DFT results

RPBE on rescaled r2SCAN geometries gives a free-standing 0.57 nm thick (001) film of TaP (I41md) (4 atomic layers, unlike faces with the top one Ta-terminated, with 9 Cl atoms/nm² adsorbed in an ordered layer on the top face) a density of states at the Fermi level (per atom of the conductor) of 0.611 states/(eV atom).
LDA on PBEsol geometries gives randomly placed Pd atoms on Ni sites in NiSi (Pnma) (3.1 per 100 lattice sites, or 6% of the Ni sites) a density of states at the Fermi level of 0.27 states/(eV atom).
LDA on PBEsol geometries predicts that randomly placed Br atoms on Cu sites in Cu (Fm-3m) (5.8 per 100 lattice sites) has a density of states at the Fermi level of 0.29 states/(eV atom).
DFT (PBEsol) predicts that randomly placed Pt atoms on Mo sites in Mo (Im-3m) (3.0 per 100 lattice sites) has a density of states at the Fermi level of 0.65 states/(eV atom).
r2SCAN on PBEsol geometries predicts that amorphous Mo54N36O10 (a-Mo54N36O10) (melt-quenched) (remark: not fully relaxed; a learned potential made the glass) has a density of states at the Fermi level of 0.44 states/(eV atom).
r2SCAN on PBEsol geometries gives amorphous Ta60Ti15N25 (a-Ta60Ti15N25) (melt-quenched) (remark: a learned potential made the glass) a density of states at the Fermi level of 0.55 states/(eV atom).
r2SCAN on PBEsol geometries gives amorphous Ti30W45N25 (a-Ti30W45N25) (melt-quenched) (remark: its elements have begun to separate, so it may depend on the cell's size; a learned potential made the glass) a density of states at the Fermi level of 0.55 states/(eV atom).
LDA on PBEsol geometries gives randomly placed interstitial F atoms in Ta (Im-3m) (6.0 per 100 lattice sites) a density of states at the Fermi level of 1.0 states/(eV atom).
LDA on PBEsol geometries predicts that randomly placed Cl atoms on Mo sites in Mo3Si (Pm-3n) (6.2 per 100 lattice sites, or 8% of the Mo sites) (remark: many defects may have changed form on relaxing) has a density of states at the Fermi level of 0.52 states/(eV atom).
DFT (PBEsol) predicts that randomly placed interstitial B atoms in Al3Sc (Pm-3m) (12.0 per 100 lattice sites) has a density of states at the Fermi level of 0.37 states/(eV atom).
LDA on PBEsol geometries gives amorphous Ru45W30C25 (a-Ru45W30C25) (melt-quenched) (remark: some light atoms bonded to each other; a learned potential made the glass) a density of states at the Fermi level of 0.66 states/(eV atom).
r2SCAN on PBEsol geometries gives amorphous Ti48Si12O40 (melt-quenched) (remark: a learned potential made the glass) a density of states at the Fermi level of 0.48 states/(eV atom).
LDA on PBEsol geometries gives amorphous Ru50Nb50 (melt-quenched) (remark: a learned potential made the glass) a density of states at the Fermi level of 0.91 states/(eV atom).
r2SCAN on PBEsol geometries gives amorphous Ta36Ti54N10 (a-Ta36Ti54N10) (melt-quenched) (remark: a learned potential made the glass) a density of states at the Fermi level of 0.96 states/(eV atom).
DFT (PBEsol) gives randomly placed P atoms on Al sites in Al2Cu (I4/mcm) (6.2 per 100 lattice sites, or 9% of the Al sites) a density of states at the Fermi level of 0.29 states/(eV atom).
LDA on PBEsol geometries predicts that randomly placed S atoms on W sites in W (Im-3m) (12.0 per 100 lattice sites) (remark: not fully relaxed) has a density of states at the Fermi level of 0.53 states/(eV atom).